Calculated properties

HSE06 hybrid DFT gives Sn-site Mn in trigonal AlSnSbO6 (space group P-31c, no. 163) (remark: further charges may be stable) a donor level (0/+) above Ev of 0.13 eV, a donor level (0/+) below Ec of 3.44 eV, an acceptor level (-/0) above Ev of 1.72 eV, an acceptor level (-/0) below Ec of 1.84 eV, a double acceptor level (2-/-) above Ev of 3.05 eV and a double acceptor level (2-/-) below Ec of 0.51 eV.
r2SCAN with HSE06 band edges gives S-site Cl in cubic BiRhS (space group P2_13, no. 198) (remark: further charges may be stable) a donor level (0/+) above Ev of 0.93 eV and a donor level (0/+) below Ec of 0.01 eV.
HSE06 hybrid DFT gives a Mg-on-Zn antisite in tetragonal Mg2HgZnS4 (space group I-42m, no. 121) (remark: further charges may be stable) a transition level (0/2+) above Ev of 0.18 eV and a transition level (0/2+) below Ec of 2.61 eV.
r2SCAN+rVV10 with HSE06 band edges gives Se-site I in gamma-InSe (space group R3m, no. 160) (crystallographic site 3a located at 0, 0, 0.28) a donor level (0/+) above Ev of 1.13 eV and a donor level (0/+) below Ec of 0.02 eV.
r2SCAN with HSE06 band edges gives Sm on Ba's site in Ba3HfF10 (space group Cmcm) (site 4c at 0 0.11 0.25) (remark: further charges may be stable; 4f levels left out) a donor level (0/+) above Ev of 7.93 eV, a donor level (0/+) below Ec of 1.03 eV, a transition level (2-/0) above Ev of 8.26 eV, a transition level (2-/0) below Ec of 0.70 eV, a triple acceptor level (3-/2-) above Ev of 8.93 eV and a triple acceptor level (3-/2-) below Ec of 0.03 eV.
HSE06 hybrid DFT gives Li-site Gd in triclinic Li8Nb2O9 (space group P-1, no. 2) (2i Wyckoff site with reduced coordinates (0.29, 0.63, 0.05)) (remark: 4f levels left out) a double donor level (+/2+) above Ev of 3.90 eV, a double donor level (+/2+) below Ec of 1.04 eV, a donor level (0/+) above Ev of 4.21 eV and a donor level (0/+) below Ec of 0.73 eV.
HSE06 hybrid DFT gives the H-vacancy pair (H(i)–v(Sn)) in rutile SnO2 (space group P4_2/mnm, no. 136) (remark: v_Sn–H_i(+1) can rearrange into a lower defect; the host may rearrange around v_Sn–H_i(+1); the host may rearrange around v_Sn–H_i(0); v_Sn–H_i can rearrange into a lower defect) a donor level (0/+) above Ev of 1.37 eV and a donor level (0/+) below Ec of 1.47 eV.
DD-RSH-CAM gives S-site N in wurtzite-kesterite Cu2ZnSiS4 (crystallographic site 2a located at 0.16, 0.17, 0.5) (remark: further charges may be stable) an acceptor level (-/0) above Ev of 1.48 eV and an acceptor level (-/0) below Ec of 2.25 eV.